Calculated properties

With DFT-PBE, we obtain for HfZr2N4 in Imma, no. 74 (remark: doubtful: it includes the strain energy of another functional's geometry) an energy of mixing from Hf3N4 and Zr3N4 in the Fd-3m structure of -6.515 meV/atom.